formula & case & functional & remark & result \\
\hline
beta-Si$_3$N$_4$ & Ge$_\text{Si}$ defect, net charge -1, electron spin 1/2, roughly Cs local symmetry & r2SCAN on HSE06 geometries & this charge is never the stable one & net spin on all the Ge atoms 0.34 electrons; net spin on all the N atoms 0.50 electrons; net spin on all the Si atoms 0.16 electrons \\
zinc blende SiGe & nearest-neighbor V$_\text{Si}$–H$_\text{i}$ pair, ordered alloy, charge state -2, S = 1/2, approximately Cs symmetry & DD-PBE0 on HSE06 geometries & - & net spin on all the Ge atoms 0.58 electrons; net spin on all the H atoms 0.03 electrons; net spin on all the Si atoms 0.39 electrons \\